Simulation summary

H-passivated Si0.5Ge0.5(100)-2×1 (one H on every dimer atom) after an uptake of 4.9 HCl/nm², recoil ejection of SiHCl2 from the surface, entire SiHCl2 fragment knocked perpendicularly away from the surface, initially held by 1 Si–Ge bond with its Si atom 2.42 Å lower than the highest atom, lateral cell area 1.22 nm², 0 K by DFT-r2SCAN (remark: Bader's method divides the host's own bonds unreliably) → Bader partial charge on the recoil silicon atom before it is kicked 2.08 e, average Bader charge on the bonded Ge neighbours prior to recoil -0.11 e
C–H-terminated 4H-SiC(000-1) (one H on each outermost C), recoil ejection of Si from the surface, Si knocked outward at 0° to the surface normal, starting 1.70 Å below the highest atom, 4 Si-C bonds to the substrate, 0.98 nm² supercell at 0 K by DFT-r2SCAN (remark: Bader's method divides the host's own bonds unreliably) → Bader partial charge on the recoil silicon atom before it is kicked 2.74 e, average Bader charge on the bonded C neighbours prior to recoil -2.25 e
H-passivated Si(111) (initially one H per top-layer Si) with HCl added at a coverage of 2.6 nm⁻², recoil ejection of Si from the surface, kick along the outward normal to the Si atom and not to its ligands, which has 1 Si-Si and 3 Si-Cl bonds to the surface or its ligands and lies 0.82 Å below the highest atom, 1.15 nm² cell at 0 K by DFT-r2SCAN (remark: Bader's method divides the host's own bonds unreliably) → Bader partial charge on the recoil silicon atom before it is kicked 1.85 e, average Bader charge on the bonded Si neighbours prior to recoil 0.08 e